First-principles data

TaTi3Si3Ge (Pmm2); r2SCAN meta-GGA; N(E) within ~0.4 eV of E$_F$ 0.525 states/eV per atom
Si$_4$C (No. 119), Sb$_{\mathrm{Si}}$ (site 5 of 5), with 12.5% antimony; GFN1-xTB (tight binding); N(E) within ~0.4 eV of E$_F$ 0.215 states/eV per atom
Zr$_2$GaBiTe$_2$ (No. 115); rev-vdW-DF2 (remark: doubtful); N(E) within ~0.4 eV of E$_F$ 0.270 states/eV per atom
Sn$_2$Ge$_3$Si$_3$ (No. 1); GGA-PBEsol; N(E) within ~0.4 eV of E$_F$ 0.070 states/eV per atom